At the LDA level, BiSbI6 (space group R3, #146) (remark: doubtful: it includes the strain energy of another functional's geometry) shows a BiI3–SbI3 mixing energy (R-3 endmembers as reference) of 0.372 meV per atom.